Simulation summary

CuCo4Nb (space group F-43m), neutral antisite Co on the Nb sublattice (Co_Nb), 24-atom cell, from the pure elements; HSE (remark: doubtful: it includes the strain energy of another functional's geometry); ΔE_f -0.11 eV
Ga2ZnHf (space group P4/mmm), neutral Ga vacancy (V_Ga), 32-atom cell, from the pure elements; PET-OMAD-S (machine-learned potential); ΔE_f 1.15 eV
Zr3Se2Te4 (space group P-3m1), neutral Zr vacancy (next to 6 Te), 36-atom cell, from the pure elements; DFT-LDA (remark: doubtful: it includes the strain energy of another functional's geometry); ΔE_f 5.05 eV
ZnMg2Ba3 (space group P4/mmm), neutral antisite Ba on the Mg sublattice (Ba_Mg), 24-atom cell, from the pure elements; HSE (remark: doubtful: it includes the strain energy of another functional's geometry); ΔE_f 0.68 eV
Nb2TiK3O9 (space group P-3m1), neutral antisite Nb on the K sublattice (Nb_K) (site 2 of 2), 30-atom cell, from the pure elements; mBEEF (remark: doubtful: it includes the strain energy of another functional's geometry); ΔE_f -2.23 eV
Rh6SrGeAs3 (space group P-6m2), neutral native Sr interstitial (Sr_i), 33-atom cell, from the pure elements; HSE (remark: doubtful: it includes the strain energy of another functional's geometry); ΔE_f 6.66 eV
WV6Si (space group Pm-3), neutral vanadium vacancy (Vac_V), 32-atom cell, from the pure elements; r2SCAN+SOC; ΔE_f 3.10 eV
TiHf7C8 (space group C2/m), neutral C vacancy (V_C) (site 3 of 3), 32-atom cell, from the pure elements; DFT-LDA (remark: doubtful: it includes the strain energy of another functional's geometry); ΔE_f 1.56 eV
Sc2RhGa8 (space group P4/mmm), neutral Ga vacancy (site 1 of 3), 33-atom cell, from the pure elements; r2SCAN+D3(BJ)-ATM; ΔE_f 0.76 eV
Al2Mo3Ta3C4 (space group P-3m1), neutral Ta vacancy (V_Ta) (3-fold site), 48-atom cell, from the pure elements; GGA-PBEsol (remark: doubtful: the cell isn't fully relaxed); ΔE_f 3.46 eV
Al2InMgSr (space group Imm2), neutral antisite Al on the Mg sublattice (Al_Mg), 25-atom cell, from the pure elements; r2SCAN+D3(BJ); ΔE_f 0.11 eV
Ge2Bi2STe4 (space group R3m), neutral antisite Bi on the Ge sublattice (Bi_Ge) (next to 3 S), 36-atom cell, from the pure elements; mBEEF (remark: doubtful: it includes the strain energy of another functional's geometry); ΔE_f -0.17 eV
TlAlF4 (space group C2/c), neutral F vacancy (2-fold site), 24-atom cell, from the pure elements; r2SCAN+rVV10; ΔE_f 7.17 eV
AlIn5As2Sb4 (space group P1), neutral In vacancy (V_In) (site 1 of 5), 36-atom cell, from the pure elements; PET-OMAD-S (machine-learned potential); ΔE_f 2.52 eV
PdHf2 (space group Fd-3m), neutral Hf vacancy (V_Hf) (6-fold site), 24-atom cell, Pd-rich; PET-MAD-S 1.6 (machine-learned potential); ΔE_f 2.14 eV
VB (space group Pnma), neutral vanadium vacancy (Vac_V), 32-atom cell, V-rich; GGA-PBEsol; ΔE_f 5.14 eV